Computed values

According to EAM (force field), Ag1 Cu8 (I4/mmm) ((001) biaxial strain, ε = +2.4%) has a cell volume per atom of 12.6 A^3/atom.
According to EAM (force field), Mg1 Pd5 (Cmmm) ((001) biaxial strain, ε = +2.4%) has a cell volume per atom of 15.7 A^3/atom.
According to optB88-vdW, Al2 Mo1 Ti1 (P4/mmm) has a cell volume per atom of 15.8 A^3/atom.
At the r2SCAN meta-GGA level, C4 Mo7 V1 (P3m1) shows a cell volume per atom of 12.3 A^3/atom.
According to r²SCAN+D3(BJ)-ATM, Rh1 Si2 Ta2 (P4/mbm) has a cell volume per atom of 14.6 A^3/atom.
According to PET-OMAD-S (machine-learned potential), S5 Sr6 Te1 (C2/m) has a cell volume per atom of 28.1 A^3/atom.
At the DFT-LDA level, B1 Ga3 P4 (P-4m2) shows a cell volume per atom of 17.3 A^3/atom.
According to HSE06 hybrid DFT, As1 B1 Ga3 N3 (P3m1) has a cell volume per atom of 12.9 A^3/atom.